| formula | symmetry | theory | opposite-spin valence band edge below the VBM [eV] | opposite-spin conduction band edge above the CBM [eV] |
|---|---|---|---|---|
| orthorhombic AsCaMnO$_{5}$ | P2$_{1}$2$_{1}$2$_{1}$ | r2SCAN+U | 1.11 | 1.24 |
| monoclinic CaO$_{8}$Ti$_{4}$ | C2/m | r2SCAN+U | 3.03 | 0.05 |
| monoclinic BaF$_{6}$LiV | C2 | r2SCAN+U | 3.49 | 1.25 |
| monoclinic Br$_{6}$Ga$_{2}$NpTl | P2$_{1}$/c | r2SCAN+U | 0.50 | 0.32 |